First-principles data

crystal, case, functional, result
rock salt Al0.75Sc0.25N with Ca on 6.25% of the cation sites and compensating vacancies on 2.08% of the N sites, "stress-free, one quasi-random Al33Sc12Ca3N47 cell", r²SCAN+rVV10, effective CN of Al 5.6; mean bond length at Al sites 2.053 Å; effective CN of Sc 5.7; mean bond length at Sc sites 2.169 Å; effective CN of Ca 5.5; mean bond length at Ca sites 2.279 Å
Hf/C co-substituted zinc-blende AlN with cation-site Hf and anion-site C fractions of 4.17% and 4.17% respectively, "cell and ions relaxed to zero stress, single Al₄₆Hf₂C₂N₄₆ SQS cell", r²SCAN+rVV10, effective CN of Al 4.0; mean bond length at Al sites 1.899 Å; effective CN of Hf 4.0; mean bond length at Hf sites 2.044 Å; effective CN of C 3.9; mean bond length at C sites 1.954 Å
zinc blende Al0.83Sc0.17N with Gd on 2.08% of the cation sites, "stress-free, one quasi-random Al39Sc8GdN48 cell", r²SCAN+rVV10, effective CN of Al 4.0; mean bond length at Al sites 1.904 Å; effective CN of Sc 4.0; mean bond length at Sc sites 2.063 Å; effective CN of Gd 4.0; mean bond length at Gd sites 2.207 Å
"layered hexagonal AlN doped with 27.1 cat% Sc, held flat", "on a wurtzite-phase (0001) template at -1% epitaxial strain, single quasirandom Al₃₅Sc₁₃N₄₈ supercell", r²SCAN+rVV10, effective CN of Al 3.4; mean bond length at Al sites 1.824 Å; effective CN of Sc 4.2; mean bond length at Sc sites 2.016 Å; effective CN of N 3.4; mean bond length at N sites 1.861 Å